Simulation summary

compound & symmetry & method & remark & energy of mixing ΔE$_{mix}$ (reference states: TiO$_{2}$ and GeO$_{2}$, both in space group P6222) [meV per atom] \\
\hline
Ti$_{2}$GeO$_{6}$ & C222, No. 21 & HSE06 & doubtful: it includes the strain energy of another functional's geometry & -19.27 \\